Computed values

single Ir atom adsorbed on Cu(110) at a biaxial strain of −3%; r2SCAN+rVV10 (remark: the adatom is metastable, as it's lower once it enters or rearranges the surface; the adatom is partly embedded, or the surface buckles under it); ΔE for adatom–surface atom exchange: 0.014 eV